DFT results

DFT-r2SCAN run on Cu₂C₃S₃ in P1̄ finished: calculated band gap Eg = 0.00 eV
DFT-r2SCAN run on (111)-oriented TaIr₇ surface in P4/mmm finished: E_surf = 2.85 J/m2
DFT-r2SCAN run on Y3RuO7 in C2221, (011) surface finished: IP = 5.53 eV
DFT-r2SCAN run on (112)-oriented Ti₃V₂Re₄Pd surface in P4/mmm finished: E_surf = 3.19 J/m2
DFT-r2SCAN run on Ni₂₃OsSi₈ in P4/mmm finished: bulk modulus B0 = 242 GPa
DFT-r2SCAN run on RuIr2Zn9 in P63/mmc, (10-10) surface finished: electron work function = 4.50 eV
DFT-r2SCAN run on (101)-oriented Hf₂Nb₃AlGeSi₂ surface in Pnma (remark: on (101), next to Hf and Nb) finished: activation barrier Ea for dissociative adsorption of CH₄(g) calculated with the r2SCAN functional = 0.11 eV, r2SCAN E_act for CH₄_ads dissociation = 0.42 eV, r²SCAN transition state energy for dissociative chemisorption of CH₄ = 0.11 eV
DFT-r2SCAN run on Mg3Si2 in P4/mbm finished: mass density = 2.25 g/cm^3, energy relative to the most stable decomposition products = 125 meV per atom, atomization energy per atom = 2.95 eV atom⁻¹, electronic DOS g(EF) = 0.23 per eV per atom
r2SCAN+rVV10 run on (001)-oriented CsLi₂BaPt₂ surface in P4/nmm finished: E_surf = 0.16 J/m2
r2SCAN+rVV10 run on CsInSb in C2/m finished: net spin moment = 0.00 μB per atom
DFT-HSE06 run on AgUO₂(BO₃) in Pbcm finished: calculated smallest direct band-gap energy Eg,dir = 3.17 eV, calculated band gap with SOC = 2.90 eV
DFT-HSE06 run on PbMn13SeS13 in R3 finished: net spin moment = 0.00 μB per atom
DFT-r2SCAN run on Co₃As in Cmcm finished: formation energy per atom = 0.14 eV atom⁻¹
DFT-HSE06 run on apatite-type Sr₅(AsO₄)₃Cl finished: calculated smallest direct band-gap energy Eg,dir = 6.05 eV
r2SCAN+rVV10 run on BaCa2Te3 in P-3m1 finished: bulk modulus B0 = 38 GPa
r2SCAN+D4 run on Nb3Te2I6 in P3m1 finished: bulk modulus B0 = 26 GPa
DFT-r2SCAN run on La₂CoNi in Amm2 finished: net spin moment = 0.00 μB per atom
r2SCAN+U run on Y₁₁CuW₁₂O₄₈ in C2/m (remark: the magnetic order is undecided) finished: largest local moment = 0.44 Bohr magnetons, saturation magnetisation μ_0M_s = 0.05 T, E(lowest non-FM order) − E(FM) = 0.0 meV per magnetic atom
DFT-r2SCAN run on GeB4O7 in P2/c finished: mass density = 2.56 g/cm^3, atomization energy per atom = 6.33 eV atom⁻¹
DFT-r2SCAN run on Na₁₂BiNb₃O₁₆ in R3m, neutral vacancy on the oxygen sublattice finished: vacancy-induced change in total magnetic moment = 0.00 Bohr magnetons
DFT-r2SCAN run on CrCoP in P6̄2m finished: V/N = 11.5 Å3/atom
DFT-PBEsol run on RbAlTh₂Ti₂O₁₀ in P2₁/c finished: formation energy per atom = -3.27 eV atom⁻¹
r2SCAN+D4 run on Bi₄Nb₃O₁₂Cl₃ in P1 finished: calculated smallest direct band-gap energy Eg,dir = 2.54 eV
DFT-r2SCAN run on Ba₁₆TiOsW₆O₄₀ in P1 finished: net spin moment = 0.00 μB per atom